We ran r²SCAN on Sr3Pt2Au (space group Cmmm) and found that its mean net atomic charge of Sr from Bader analysis is 1.36 e, its mean net atomic charge of Pt from Bader analysis is -1.48 e and its mean net atomic charge of Au from Bader analysis is -1.12 e.
We ran r²SCAN on ScMnFeB2 (space group I-4m2, No. 119) and found that its mean net atomic charge of Sc from Bader analysis is 1.64 e, its mean net atomic charge of Mn from Bader analysis is 0.32 e, its mean net atomic charge of Fe from Bader analysis is 0.00 e and its mean net atomic charge of B from Bader analysis is -0.98 e.
We ran r²SCAN on Pd2GaBi (space group Pmmn, No. 59) and found that its mean net atomic charge of Pd from Bader analysis is -0.48 e, its mean net atomic charge of Ga from Bader analysis is 0.55 e and its mean net atomic charge of Bi from Bader analysis is 0.41 e.
We ran r²SCAN+U on CuAu2F8 (space group P21/c, No. 14) and found that its mean net atomic charge of Cu from Bader analysis is 1.49 e, its mean net atomic charge of Au from Bader analysis is 1.58 e and its mean net atomic charge of F from Bader analysis is -0.58 e.
We ran r²SCAN+U on FrTi3F9 (space group C2/m, No. 12) and found that its mean net atomic charge of Fr from Bader analysis is 0.96 e, its mean net atomic charge of Ti from Bader analysis is 2.07 e and its mean net atomic charge of F from Bader analysis is -0.80 e.
We ran r²SCAN on Sr3ScTa2O9 (space group P-3m1) and found that its mean net atomic charge of Sr from Bader analysis is 1.63 e, its mean net atomic charge of Sc from Bader analysis is 2.04 e, its mean net atomic charge of Ta from Bader analysis is 2.83 e and its mean net atomic charge of O from Bader analysis is -1.40 e.
We ran r²SCAN on VMoCr2 (space group Fm-3m) and found that its mean net atomic charge of V from Bader analysis is 0.65 e, its mean net atomic charge of Mo from Bader analysis is -0.51 e and its mean net atomic charge of Cr from Bader analysis is -0.07 e.
We ran r²SCAN+rVV10 on Na3Tl3PbCl8 (space group R-3m) and found that its mean net atomic charge of Na from Bader analysis is 0.88 e, its mean net atomic charge of Tl from Bader analysis is 0.73 e, its mean net atomic charge of Pb from Bader analysis is 1.29 e and its mean net atomic charge of Cl from Bader analysis is -0.77 e.